Calculated properties

r2SCAN+rVV10 run on ClIn3S (R3c) finished: density-of-states mass of the electrons = 2.20 mₑ, electron mass in the lightest direction = 0.40 mₑ, electron mass in the heaviest direction = 0.63 mₑ, electrons' distance to the next band at their edge = 0.54 eV, density-of-states mass of the holes = 4.55 mₑ, hole mass in the lightest direction = 1.51 mₑ
r2SCAN+rVV10 run on ordered BSe0.25S0.75 (R-3m) finished: density-of-states mass of the electrons = 2.20 mₑ, electron mass in the lightest direction = 0.39 mₑ, electron mass in the heaviest direction = 0.76 mₑ, electrons' distance to the next band at their edge = 0.42 eV, density-of-states mass of the holes = 0.89 mₑ, hole mass in the lightest direction = 0.26 mₑ
r2SCAN+rVV10 run on BaCrLaS4 (I4mm) finished: density-of-states mass of the electrons = 1.22 mₑ, electron mass in the lightest direction = 0.35 mₑ, electrons' distance to the next band at their edge = 0.74 eV, density-of-states mass of the holes = 6.18 mₑ, hole mass in the lightest direction = 1.10 mₑ, hole mass in the heaviest direction = 2.98 mₑ
r2SCAN+rVV10 run on Br5MgMn (P1) finished: density-of-states mass of the electrons = 8.00 mₑ, electron mass in the lightest direction = 1.02 mₑ, electrons' distance to the next band at their edge = 1.85 eV, density-of-states mass of the holes = 6.20 mₑ, hole mass in the lightest direction = 2.00 mₑ, hole mass in the heaviest direction = 8.69 mₑ